First-principles data

ordered In$_{0.8}$Ga$_{0.2}$N in I$\bar{4}$; DFT-PBEsol; elastic constant C$_{44}$: 89.74 GPa; Poisson's ratio (Voigt–Reuss–Hill average): 0.317; empirical-model Hv: 9.085 GPa; longitudinal acoustic velocity (polycrystalline average): 5.734 km s⁻¹; polycrystalline shear wave velocity: 2.969 km s⁻¹; Debye temperature from elastic constants: 405.1 K
molybdenum rhenium iridium germanide (MoReIrGe) in F$\bar{4}$3m, using the MoMnIrGe cell parameters; DFT-PBEsol; elastic constant C$_{44}$: 51.24 GPa; Poisson's ratio (Voigt–Reuss–Hill average): 0.467